Calculated properties

When Lu-doped polar orthorhombic Hf$_{0.5}$Zr$_{0.5}$O$_{2}$ (Pca2₁) with Lu on 6.25% of cation sites and charge-compensating vacancies on 1.56% of O sites ((111) thin film, in-plane biaxial strain +2%, one Hf$_{15}$Zr$_{15}$Lu$_{2}$O$_{63}$ quasirandom supercell, homogeneous ferroelectric switching along the Pbcm path in which O²⁻ penetrates the cation planes) is calculated with PBEsol (remark: not checked against measurements), the switching barrier is 163.5 meV per formula unit, the energy of the reversed state relative to the start, with the dopants left in place is -3.8 meV per formula unit and the spontaneous polarization (half the charge switched along c) is 69.4 μC/cm². When the aqueous conversion of [TeF3(OH)2]⁻ (distorted square pyramidal, singlet) to [TeOF3]⁻ (seesaw, singlet) (H₂O(l) used to balance the equation) is calculated with r2SCAN-D4/SMD//B3LYP-D4 with no outer waters (remark: not checked against measurements), the standard Gibbs energy change at 25 °C is 5.5 kJ/mol. When AlI_ads + H_ads → Al_ads + HI_ads on aluminum-terminated NiAl(100) is calculated with RPBE//rev-vdW-DF2 (remark: this method puts whole depositions too far uphill), the reaction energy (each species adsorbed separately) is 2.09 eV. We ran DD-RSH-CAM on Ce replacing Al in ordered Sc$_{0.125}$Al$_{0.875}$N [Cm] (chemically ordered alloy, 2a site, 4 N neighbors, mean bond length 1.91 Å) (remark: not checked against measurements) and found that its zero phonon line (hole capture at charge 0) is 3.08 eV, its relaxation energy (hole capture at charge 0) is 0.89 eV, its mean phonon energy (hole capture at charge 0) is 79 meV, its lower bound on the Huang Rhys factor (hole capture at charge 0) is 11.2, its classical barrier to nonradiative capture (hole capture at charge 0) is 1.34 eV and its emission peak if radiative (hole capture at charge 0) is 2.19 eV. When Ir replacing Al in 2H-AlN (total magnetization (μB): 0 for q = +2, 1 for q = +1) is calculated with DD-r2SCAN, the mass-weighted displacement ΔQ between the charge states (+2/+1) is 1.33 amu^½ Å and the largest displacement of an atom between the charge states (+2/+1) is 0.14 Å. When Ir replacing N in TiN [Fm$\bar{3}$m] is calculated with r2SCAN (remark: not checked against measurements), the solution energy (against bulk Ir and N2) is 7.84 eV. When In$_{2}$O$_{3}$ (cubic, Ia-3) with a substitutional F content of 4.8×10²⁰/cm³ (1.04% of O lattice sites) (neutral dopants on a regular lattice, r2SCAN cell of the dopant-free crystal, SOC off) is calculated with r2SCAN (remark: not checked against measurements), the number of free electrons per dopant is 1. When B adsorbed on Ru(10$\bar{1}$1) (1.5 B/nm², most stable site) is calculated with RPBE on rescaled rev-vdW-DF2 geometries (remark: the same calculation in rev-vdW-DF2 missed its lab check on pure metals), the adsorption energy (B taken from gaseous BH3 minus 3/2 H2, negative if exothermic) is -1.98 eV. We ran a mean-field microkinetic model on rev-vdW-DF2 (worse than guessing on published processes) on Mo growth on Mo(111) by thermal ALD with sequential exposures to MoO$_{2}$(acetylacetonate)2 and O$_{3}$ (doses: 10 Pa for 2 s then 100 Pa for 10 s, with 5 s purges, acac: acetylacetonate) (remark: this model missed its lab check; the precursor already loosens a ligand as it lands; the model has no sink for the precursor's carbon, so any that stays limits growth; saturation is unsure, as dense layers rebuild the surface; no growth of Mo, with solid MoO2 favoured; that may be false, as this functional puts deposition too far uphill) and found that its net Mo growth per cycle (100 °C) is 0.00 atoms/nm². When Br migration by the interstitial mechanism in cubic BAs [F-43m] (path: the lowest for long-range travel, charge -1) is calculated with PBEsol (remark: a rival form or path lies close; not checked against measurements), the migration volume (positive if pressure raises the barrier) is 0.0 Å³, the slope of the migration barrier with tensile biaxial strain in the (001) plane (minimum over orientations) is -54 meV/%, the slope of the migration barrier with tensile biaxial strain in the (001) plane (maximum over orientations) is 109 meV/%, the slope of the migration barrier with tensile strain under uniaxial stress along [110] (minimum over orientations) is -47 meV/% and the slope of the migration barrier with tensile strain under uniaxial stress along [110] (maximum over orientations) is 154 meV/%. When the gas-phase protolysis CrO2Cl2 + HN(CH3)2 → CrO2(N(CH3)2)Cl + HCl is calculated with r2SCAN-D4//ωB97X-D3(BJ) (remark: the same calculation in ωB97M-V missed its lab check on activation energies), the activation enthalpy at 298 K (from separated reactants, singlet path) is 12.5 kJ/mol. We ran LDA on Zr-doped PbTiO$_{3}$ perovskite (2 Zr replacing Ti per 8 f.u.) (one quasi-random structure, cell and atomic positions fully optimized) (remark: not checked against measurements; functionals give different forms of the perovskite cell) and found that its energy relative to 0.75 perovskite PbTiO3 + 0.25 perovskite PbZrO3 is 41.1 meV per formula unit. When the open step along [11-2] on the (111) surface of Pt [Fm$\bar{3}$m] (no reconstruction, monolayer-high, from the (132) vicinal surface with 5.5 Å wide terraces) is calculated with RPBE on rescaled PBEsol geometries (remark: the same calculation in r2SCAN+rVV10 missed its lab check), the step formation energy per period is 656 meV and the step formation energy per length is 134.2 meV/Å. We ran LAK on r2SCAN geometries on a Zn atom (bonded to 5 O at 1.91 to 2.28 Å) in gallium zinc oxide (amorphous, 1 Ga per 1 Zn) (no defects, quench #4) (remark: such values missed their lab check; a learned potential made the glass) and found that its quadrupole coupling C_Q of ⁶⁷Zn is 35.3 MHz. We ran r2SCAN on Re [P63/mmc] (in tension along [2-1-10], other stresses relaxed) (remark: in r2SCAN the structure is unstable, or nearly so, even before it's strained; the structure may change to another form before the highest stress) and found that its strain energy (at 8.1% tensile strain) is 87.3 meV/atom, its strain energy (at 8.8% tensile strain) is 96.8 meV/atom, its strain energy (at 10% tensile strain) is 116.2 meV/atom, its strain energy (at 12.5% tensile strain) is 157.5 meV/atom, its strain energy (at 14.2% tensile strain) is 186.6 meV/atom and its strain energy (at 15% tensile strain) is 200.7 meV/atom. When CoAl [Pm-3m] (in tension along [110], other stresses relaxed) is calculated with r2SCAN (remark: run without spin, though a magnetic state lies lower at the highest stress; past the first instability in r2SCAN), the transverse strain (along [001], at 27.5% tensile strain) is -3.5 % and the transverse strain (along [001], at 30% tensile strain) is -3.5 %. We ran rev-vdW-DF2 on SiH$_{4}$* on F-precovered Ir(211), 14.6 F nm⁻² (supercell area of 1.09 nm²) (remark: the layer rearranges into a lower form than its reference; it may split as it lands) and found that its net Bader charge on the adsorbate is 0.49 e, its work function change on adsorption is -1.08 eV and its highest harmonic wavenumber of the adsorbate is 2244 cm-1. We ran B3LYP-D4/C-PCM on the second transition state of Si-O bond rupture in the wet etching of SiO$_{2}$ by aqueous OH⁻ (cluster model Si(OSiH$_{3}$)(OH)$_{2}$-OSiH$_{3}$) (no further explicit waters, etchant at 1 mol/L, associative path; at this point: Si-O breaks) and found that its Si-O distance (bond to the leaving group) is 2.323 Å and its magnitude of the imaginary frequency is 184 cm-1. We ran ωB97M-V/SMD//B3LYP-D4 on the aqueous oxidation of the Si-Si bond of SiF3-SiH2CH3 (a cluster model of carbon-doped silicon) by peracetic acid (3 more waters included explicitly, 1 mol dm⁻³ etchant, oxidation proceeds stepwise) (remark: this method missed its lab check) and found that its Gibbs energy barrier at 25 °C (largest rise from the reactants or any minimum reached first) is 56.0 kJ/mol, its log10 of the Eyring rate per bond in s⁻¹ (25 °C, 1 mol/L of etchant) is 3.0 and its log10 of the second-order Eyring rate constant per bond in L mol⁻¹ s⁻¹ (25 °C, dilute limit) is 3.0. We ran HSE06 on a near-interface V_Al in a pseudomorphic Al$_{0.5}$Ga$_{0.5}$N/GaN(0001) heterostructure (1.6 Å into Al$_{0.5}$Ga$_{0.5}$N off interface 1, where GaN presents its Ga face (0001) to Al$_{0.5}$Ga$_{0.5}$N, 4×N coordination) (remark: one site in one model; the defect moves or rebonds away from this site; this method missed its lab check; includes rebonding) and found that its mass-weighted displacement ΔQ between the charge states (+3/0) is 11.5 amu^½ Å. We ran RPBE//r2SCAN+rVV10 on the etch step (*O)3SiF + HF(g) → (*O)2SiF2 + *OH (HF breaking the Si-O back bond; biaxially strained by +2%) on α-cristobalite SiO2(101) with 4.9 single silanols per nm² (1.70 nm² cell) (remark: not checked against measurements) and found that its adsorption energy before reaction (negative if bound) is -0.40 eV, its reaction energy (from the separated reactants to the product) is 0.43 eV and its reaction energy (from the separated reactants to the product, at the best site found) is -0.05 eV. We ran LAK on r2SCAN geometries on an O atom (bonded to 1 In and 3 Zn at 1.97 to 2.09 Å) in indium zinc oxide (amorphous, 1 In per 3 Zn) (no defects, quench #7) (remark: such values missed their lab check; a learned potential made the glass) and found that its quadrupole coupling C_Q of ¹⁷O is 3.31 MHz. When In on Hf's site in HfO2 [Pca21] (charge -2, spin 1/2, about C1 symmetry, nucleus: O with 2 Hf at 2.03 Å and 1 In at 2.15 Å, 2.15 Å from the atom with the most spin) is calculated with HSE06 (remark: this charge is never the stable one; the electron may be partly the host's own), the isotropic ¹⁷O hyperfine coupling a is -110 MHz, the axial ¹⁷O hyperfine coupling b (A∥ = a + 2b) is -8.63 MHz, the quadrupole coupling eQVzz/h of ¹⁷O is 1.78 MHz, the field-gradient asymmetry η is 0.61, the net spin on the atom (in its Voronoi cell) is 0.070 electrons and the net s spin on the atom (in its PAW sphere) is 0.012 electrons. We ran r2SCAN+rVV10 on Er on Mo's site in 2H-MoSe2 [P63/mmc] and found that its Bader charge of the Er atom (defect charge -2) is 1.58 e and its Bader charge of the Er atom (defect charge -3) is 1.56 e. We ran r2SCAN+rVV10 on Li+B co-substituted rocksalt ZnO (cation-site fractions: 4.17% Li, 4.17% B) (no applied stress, one SQS realization with cell contents Zn$_{44}$Li$_{2}$B$_{2}$O$_{48}$) and found that its mean Bader charge of Zn is 1.33 e, its mean Bader charge of B is 2.41 e, its mean Bader charge of Li is 0.90 e and its mean Bader charge of O is -1.36 e. We ran HSE06 on r2SCAN+rVV10 geometries on an isolated (0001)-oriented La$_{2}$O$_{3}$ film with 4 cation layers, taken from the hexagonal P-3m1 structure (indexed on a 3.9 × 3.9 × 6.1 Å cell, 2×2 supercell, 1 O per face each replaced by 2 F, per 53 Å² cell) (remark: not checked against measurements; it may have no barrier to the lower form; only metastable; the k-mesh can miss a band edge) and found that its ionisation energy (face with the higher vacuum level) is 6.38 eV, its ionisation energy (face with the lower vacuum level) is 6.30 eV, its electron affinity (face with the higher vacuum level) is 1.44 eV, its electron affinity (face with the lower vacuum level) is 1.37 eV and its theoretical band gap (counting any surface states) is 4.9 eV. We ran LDA on r2SCAN+rVV10 geometries on a shorted capacitor of tetragonal (P4mm) BaTiO$_{3}$ (001) on SrO-ended SrRuO$_{3}$(001) and under SrO-ended SrVO$_{3}$(001) (17 cation planes thick, ending in TiO2, cubic perovskite SrRuO3 and cubic perovskite SrVO3 strained to fit the film, abrupt single-domain model, polarized away from the top interface, reached by spontaneous reversal from the opposite polarity) (remark: not checked against measurements; sensitive to spin; a band edge is near the Fermi level in r2SCAN+rVV10, so carriers may spill into the film) and found that its out-of-plane electric field in the film (negative if it opposes the polarization) is -1.2 MV/cm. When an SnS-type monolayer of PbSe (in a form with no polar shift, on its own relaxed lattice) is calculated with r2SCAN+rVV10 (remark: not checked against measurements; it has no polar well), the energy relative to the polar form is 0.00 meV per 4-atom cell. We ran r2SCAN-D4/SMD//B3LYP-D4 on the cleavage of the Zr-O bond in ZrF$_{3}$-OSi(OH)$_{3}$ (a model cluster for Zr silicate) by aqueous H$_{3}$PO$_{4}$ (3 additional explicit water molecules, 1 M etchant, pathway in which the metal first binds the incoming group) (remark: this method missed its lab check; the metal has fewer neighbors than in many solids, so may react far more easily than its film; the metal may hold too few waters; ωB97M-V's barriers on metals are below measured ones; forms with a further bridge, which can be much lower, were left out) and found that its Gibbs energy barrier at 25 °C (largest rise from the reactants or any minimum reached first) is 30.9 kJ/mol and its log10 of the Eyring rate per bond in s⁻¹ (25 °C, 1 mol/L of etchant) is 7.4. We ran r2SCAN on an O atom (bonded to 2 In, 1 Ga and 1 Zn; 3.98 Å from the defect) at interstitial H (charge -1; as a hydroxyl; nearest metals Zn at 2.2 Å, In at 2.4 Å, In at 2.6 Å, Zn at 2.7 Å and Zn at 2.8 Å) in a-InGaZnO (In:Ga:Zn = 2:1:3) (remark: not checked against measurements; a learned potential made the glass; it may ionize in a larger cell; metals trap two of the electrons, and in HSE06 such forms are almost never as stable as charge +1; without the cell's charged background, about 0.2 eV higher per unit of positive charge; with the core hole its sign may differ) and found that its initial-state O 1s binding-energy shift (relative to its element's mean in the defect-free film) is -0.14 eV and its initial-state O 1s binding-energy shift (relative to the same atom without the defect) is -0.01 eV. We ran r2SCAN on an O atom (bonded to 2 In and 1 Ga; 3.46 Å from the defect) at interstitial H (charge -1; as a hydroxyl; nearest metals Ga at 2.3 Å, In at 2.3 Å, In at 2.6 Å, In at 2.9 Å and Ga at 2.9 Å) in a-InGaZnO (In:Ga:Zn = 3:2:1) (remark: such values missed their lab check; a learned potential made the glass; it may ionize in a larger cell; metals trap two of the electrons, and in HSE06 such forms are almost never as stable as charge +1) and found that its quadrupole coupling C_Q of ¹⁷O is 4.83 MHz and its field-gradient asymmetry η is 0.32. When the reaction HCHO* → CH2* + O* on Rh(111) precovered with 3.0 PF3 per nm² (1.01 nm² cell) is calculated with optB88-vdW//rev-vdW-DF2 (remark: the same calculation in rev-vdW-DF2 missed its lab check on clean surfaces' barriers; any barrier to entering the layer is left out), the energy of the transition state relative to the gas-phase reactant is -0.10 eV.